First-principles data

formula & symmetry & system & theory & RPA-corrected nitrogen vacancy formation energy [eV] \\
\hline
CaHf4N6 & C2/m, monoclinic & neutral V_N defect & r2SCAN with the RPA's correction & 3.45 \\
YSc5N6 & C2/m & neutral N vacancy & r2SCAN with the RPA's correction & 3.01 \\
HfTiN2 & P4/mmm, tetragonal & neutral V_N defect & r2SCAN with the RPA's correction & 3.10 \\
anti-rutile Ti2N & - & neutral V_N defect & r2SCAN with the RPA's correction & 4.15 \\
Sc3CdN & Pm-3m, cubic & neutral V_N defect & r2SCAN with the RPA's correction & 4.66 \\